crystal & space group & method & remark & result \\
\hline
cubic Cd4Te3Se & P-43m, No. 215 & LDA & - & calculated smallest direct gap 0.219 eV \\
InAlAsSb & Pmm2 & PET-OMat-S (machine-learned potential) & - & Debye temperature from elastic wave velocities 251.8 K \\
B2 MoW & Pm-3m, No. 221 & PBEsol & without LO-TO splitting & highest phonon wavenumber at q = 0 (without LO–TO splitting) 188 cm-1 \\
rhombohedral Bi2AlSc & R-3m, No. 166 & PBE & - & calculated band gap 0.00 eV \\